Crystal; Space group; Case; Functional; Remark; Result
cubic Pt2Si (diplatinum silicide); Fm-3m; -; LDA; -; lowest ω_opt(Γ) (< 0 if imaginary) 166.2 cm^-1
rhombohedral GaYRb2Br6; R-3; -; vdW-DF3-opt1; -; volume per atom 35 Å3/atom
rhombohedral Ge5SSe3Te; R3m; -; HSE06; -; calculated smallest direct gap 0.528 eV
trigonal AlLa3S6; P3m1; -; PBEsol; -; orientationally averaged effective hole mass (harmonic average) 0.909 m0
Nb2W2O11; R-3m; -; rVV10; doubtful; orientationally averaged effective hole mass (harmonic average) 2.612 m0
ScZnRhO4; Imma; +0.75% biaxial strain in the (100) plane; PBEsol; doubtful; total (electronic + ionic) dielectric constant 16
SrMg2Ag4; I4/mmm; -; r²SCAN; -; "basal-plane ρ_e-ph at room temperature 11.04 μΩ-cm; c-axis electron-phonon resistivity at room temperature 10.73 μΩ-cm; λ_ep 0.276; electron MFP at room temperature 14.66 nm"
trigonal VTi3C2Si2; P3m1; -; MACE-MPA-0 (machine-learned potential); -; "shear modulus (VRH average) 106.0 GPa; Hill-averaged Young's modulus 262.8 GPa; elastic stiffness constant C11 311.6 GPa; elastic stiffness constant C12 121.3 GPa; elastic stiffness constant C13 101.2 GPa; elastic stiffness constant C33 254.6 GPa"
tetragonal ordered Mg0.2Zn0.8S; I-4m2; -; SCAN; -; m_e* 0.21 m0
GeSb2Te4; R3m; -2% biaxial strain in the (0001) plane; rev-vdW-DF2; -; volume per atom 31 Å3/atom
tetragonal Al4Cu3Pt; P4/mmm; -; PBEsol; -; lowest ω_opt(Γ) (< 0 if imaginary) 74.53 cm^-1
monoclinic InTl2K3I6; Cm; -; WC; -; formation energy from the elements -1.3 eV/atom